Calculated properties

hybrid DFT (HSE06) predicts that a neutral La vacancy (12-fold site) in La3Pt4Ge4 in Immm (33-atom cell) has an average DOS within approximately ±0.4 eV of the Fermi level of 0.513 states/eV per atom. OFR2 gives a neutral Nb vacancy defect (Vac(Nb)) (next to 2 Nb and 6 Ru) in trigonal Nb2Ru in P-3m1 (54-atom cell) an average DOS within approximately ±0.4 eV of the Fermi level of 0.615 states/eV per atom. DFT (PBEsol) predicts that a Hf-for-Sc substitution (Hf(Sc)) (8-fold site) in rhombohedral Sc4Pt2PdAg in R-3m (1 in 16) has an average DOS within approximately ±0.4 eV of the Fermi level of 0.729 states/eV per atom. hybrid DFT (HSE06) predicts that monoclinic Y6AsP4Bi in C2/m has an average DOS within approximately ±0.4 eV of the Fermi level of 0.080 states/eV per atom. PBEsol+U predicts that neutral interstitial O (O(i)) in hexagonal Pt3Pd3Zn in P63/m (28-atom cell) has an average DOS within approximately ±0.4 eV of the Fermi level of 1.156 states/eV per atom. hybrid DFT (HSE06) gives a Ga-for-Sn substitution (Ga(Sn)) in tetragonal ZrPt6Sn in P4/mmm (1 in 4) an average DOS within approximately ±0.4 eV of the Fermi level of 0.279 states/eV per atom. DFT (r2SCAN) predicts that a Hg-for-Al substitution (Hg(Al)) in tetragonal SrTiPt2Al in I-4m2 (1 in 5) has an average DOS within approximately ±0.4 eV of the Fermi level of 0.849 states/eV per atom. DFT (PBEsol) predicts that a neutral Bi vacancy defect (Vac(Bi)) in monoclinic Ba4BiTeO in P21/m (28-atom cell) has an average DOS within approximately ±0.4 eV of the Fermi level of 0.766 states/eV per atom. DFT (LDA) predicts that a Ni-for-Zn substitution (Ni(Zn)) in trigonal Zn2Al7 in P-31m (1 in 6) (remark: doubtful) has an average DOS within approximately ±0.4 eV of the Fermi level of 0.344 states/eV per atom. HISS predicts that neutral antisite Fe on the Nb sublattice (Fe(Nb)) (site 2 of 5) in tetragonal Nb14WFe in P4/mmm (32-atom cell) has an average DOS within approximately ±0.4 eV of the Fermi level of 0.805 states/eV per atom. DFT (r2SCAN) gives tetragonal NbIr2Co in P4/mmm an average DOS within approximately ±0.4 eV of the Fermi level of 0.519 states/eV per atom. DFT (PBEsol) gives tetragonal Mg3Si2 in P43212 an average DOS within approximately ±0.4 eV of the Fermi level of 0.323 states/eV per atom.